Calculated properties

## 4H-SiC (P63mc), S on C's site next to a vacancy of C, on the hexagonal site of C and the quasi-cubic site of C, net spin 0 μB at charge +2 and 1 μB at charge +1
HISS results
remark: such values missed their lab check
E_em for electron capture at q = +2 (vertical, if radiative): 0.98 eV
vertical excitation energy from the defect level to the CBM, initial charge state +1: 2.61 eV
vertical emission energy for radiative capture of a hole by the defect in charge state +1: 1.07 eV
optical ionization energy (vertical) for hole detrapping from charge +2: 2.70 eV

## reaction TiCpCl3* + SiH3* → TiCpCl2* + SiH3Cl* on Si/Ti-terminated Ti5Si3(0001)
harmonic transition-state theory on rev-vdW-DF2 results
remark: this method missed its lab check on barriers; the program warned about an electronic state; an adsorbate's ring lies on the surface, and has nearly left its metal
lg(k_rev/s⁻¹) at 300 °C, site-normalised, unit coverages: -16.4

## clean Si(111)-2×2 with adatoms, band of the rock of GeH3 bonded to Si (2 modes per cell) at the reacting site after the step GeH4(g) → GeH3* + H* (at an adatom and the nearest rest atom (bare Si and bare Si)), 1.5 nm² cell
r2SCAN+rVV10 results
remark: not checked against measurements; the product may have lower forms
IR band intensity per simulation cell (electric field along the surface normal): 0.1 km/mol

## bare Cu(111) slab, C atom (bonded to H, 2 C and La; one of 15 alike) of intact adsorbed LaCp3, adsorbed at an areal density of 1.14/nm²
r2SCAN on r2SCAN+rVV10 geometries results
remark: at best metastable, as a reacted form is lower
atoms-in-molecules (AIM) charge on C in the ground state: -0.19 e
C Bader charge (core-hole state, incl. hole charge): -1.28 e
gain in QTAIM electron population of the adsorbate due to the core hole (exaggerates the charge transfer): 0.45
range (max − min) of C 1s shifts over like atoms in the initial-state approximation: 0.24 eV

## beta-Ga2O3 (C2/m), vacancy of Ga next to interstitial H, on the Ga site with 4 O neighbours at a mean 1.84 Å, net spin 2 μB at charge 0 and 1 μB at charge -1, in a metastable form at charge 0
DD-r2SCAN results
remark: one charge is never the lowest (negative U); the spin is unsure
mass-weighted displacement ΔQ between charge states 0 and -1: 2.67 amu^½ Å
maximum displacement of any atom between the q = 0 and q = -1 geometries: 0.24 angstrom

## β-Si3N4(0001) with 6.0 NH2 and 6.0 NH per nm², band of the Si-N stretch of NH2 bonded to Hf and Si (one mode per cell) at the reacting site after the step N-H* + Hf(NMe2)4 → N-Hf(NMe2)3* + HNMe2, 1.5 nm² cell
PBEsol results
remark: such values missed their lab check in r2SCAN+rVV10; the product may have lower forms
vibrational frequency in the harmonic approximation: 775 cm^-1

## C (Fd-3m), interstitial Cu, charge -2, 1 unpaired electron, no free-carrier scattering
HSE06 (partly with r2SCAN force constants) + T-matrix and Boltzmann transport results
remark: the same calculation in r2SCAN missed its lab check on dopants that give free carriers; leaves out scattering by the defect's spin or reorientation; from a small supercell, whose images affect the defect strongly
defect concentration giving Δκ_L/κ_L,0 = −10% at room temperature: 7.8e+17 cm⁻³
defect concentration giving Δκ_L/κ_L,0 = −50% at room temperature: 1e+19 cm⁻³

## Y-doped InGaZnO₄ (R3m, 11.1% of Zn sites substituted, 1.4×10²¹ cm⁻³), crystalline, separate Ga and Zn layers, periodic dopants (q = 0), undoped r2SCAN cell, w/o SOC
TASK on r2SCAN geometries results
remark: the same calculation in HSE06 missed its lab check
Burstein–Moss shift of the undoped host at the same electron concentration in the rigid-band approximation: 1.265 eV
Drude effective mass of the dopant-free host with as many conduction electrons, modelled with rigid bands: 0.476 mₑ
unscreened ħω_p (undoped host, rigid bands, same electron concentration): 1.99 eV

## NiCl2 adsorbed on Ni/Si-terminated NiSi(111) precovered with 3.5 N(CH3)2 per nm², 1.16 nm² cell
rev-vdW-DF2 results
remark: the layer rearranges into a higher form than its reference, and a lower one may exist; it may split as it lands
q_Bader(ads): -1.19 e
Δφ on adsorption: 0.33 eV
maximum harmonic vibrational wavenumber of the adsorbate: 303 cm^-1

## W diffusion along the Σ17 (530)[001] symmetric tilt grain boundary in bcc Mo
PBEsol results
remark: the same calculation in r2SCAN missed its lab check
diffusion activation energy along [001], including any defect formation: 2.68 eV
diffusion activation energy along [3-50], including any defect formation: 3.08 eV

## Mg3CdTe4 (P-43m), Si on Te's site, an ordered alloy
DD-RSH-CAM results
remark: spin-orbit coupling matters here, and is left out
(-1/-2) CTL above the VBM: 2.51 eV
(-1/-2) CTL below the CBM: 0.84 eV

## Sb_Zn-doped MgZnO₂ (Pmc21) at 6.25% site fraction, 1.3×10²¹ Sb/cm³, ordered (non-random) alloy, ordered array of neutral dopants, undoped-host r2SCAN cell, site point group Cs, SOC off
TASK on r2SCAN geometries results
remark: not checked against measurements; another form is close in energy, and other methods may prefer it; dopant states pin the Fermi level, so the carrier count is an estimate
VBM energy of the doped crystal relative to the pristine VBM, after alignment at the host cores: -0.015 eV
Bloch spectral weight of the VB edge: 82 %
Sb contribution to the valence band maximum: 0.0 %
conduction-band shift ΔE_c relative to the undoped crystal, aligned at the host cores: 0.227 eV
spectral weight P_Km(k) of the conduction band edge state: 81 %
antimony character of the conduction band edge: 6.4 %